{"formula": "zincblende AlAs", "sg": "F-43m, cubic", "case": "complex formed by an O dopant on an As site and an O dopant on an As site, +2 charge state, C_2v configuration", "xc": "PBEsol at r2SCAN's lattice", "remark": "further local modes may be missing", "mean distance from O to 3 Al neighbours (for the other of the defect's two O, 64-site cell, one k-point) [Å]": 1.921, "mean distance from O to 3 Al neighbours (for one of the defect's two O, 64-site cell, one k-point) [Å]": 1.921}